Calculated properties

r²SCAN on HSE06 geometries predicts that a defect pair of a fluorine atom occupying an oxygen lattice site and the aluminum vacancy in alpha-Al2O3 (space group R-3c, #167) (charge 0, spin 1, about C1 symmetry, nucleus: Al with 6 O at 1.82 to 1.99 Å, 1.93 Å from the atom with the most spin) has a ²⁷Al nuclear quadrupole coupling constant (NQCC) of 3.15 MHz and a spin-up minus spin-down electron count in the atom's Voronoi cell of -0.005 electrons. hybrid DFT (HSE06) predicts that a vacancy of Al next to a vacancy of N in wurtzite AlN (space group P63mc) (charge +3, spin 3/2, about Cs symmetry, nucleus: Al with 4 N at 1.87 to 1.88 Å, 1.88 Å from the atom with the most spin) (remark: a state with opposed spins is lower; the ground state is unsure) has a ²⁷Al nuclear quadrupole coupling constant (NQCC) of -2.38 MHz, a quadrupolar asymmetry parameter ηQ of 0.24, a spin-up minus spin-down electron count in the atom's Voronoi cell of 0.001 electrons, an atomic s spin population ρs (PAW sphere) of -0.003 electrons, a net p-electron spin within the atom's projector augmented-wave sphere of -0.006 electrons and an integrated d spin density inside the atomic PAW sphere of 0.005 electrons.